## In$_{2}$SeS [#160]
LDA results
energy of formation: -0.53 eV per atom

## Pb$_{8}$SnSi [#8]
PET-OMat-S (machine-learned potential) results
energy of formation: 0.31 eV per atom

## Ta$_{3}$W$_{2}$ [#69]
PET-OMAD-S (machine-learned potential) results
energy of formation: -0.02 eV per atom

## Ga$_{2}$In$_{4}$NSb$_{5}$ [#156]
PET-OMAD-S (machine-learned potential) results
energy of formation: 0.07 eV per atom

## Al$_{2}$SrB$_{2}$Se$_{7}$ [#155]
PBEsol results
energy of formation: -0.56 eV per atom

## iron monoantimonide [#194], magnetic ordering: ferromagnetic
PBEsol results
energy of formation: -0.01 eV per atom
experiment: FeSb (P63/mmc): formation enthalpy = -0.052 eV/atom

## MoNb$_{3}$Ti$_{2}$N$_{6}$ [#8]
PBE results
energy of formation: -1.13 eV per atom

## PbCdZn$_{2}$O$_{4}$ [#99]
PBEsol results
remark: doubtful: it includes the strain energy of another functional's geometry
energy of formation: -0.93 eV per atom

## Ga$_{2}$In$_{4}$N$_{3}$As$_{3}$ [#8]
LDA results
energy of formation: -0.11 eV per atom

## zirconium(IV) oxide [#62]
SevenNet-0 (machine-learned potential) results
energy of formation: -3.22 eV per atom
experiment: ZrO2 (baddeleyite, P21/c): formation enthalpy = -258.2 kcal/mol

## Ge2Sc2O5 [P-3m1]
rev-vdW-DF2 results
energy of formation: -2.34 eV per atom

## MoHfN$_{2}$ [#164]
PBEsol results
energy of formation: -1.01 eV per atom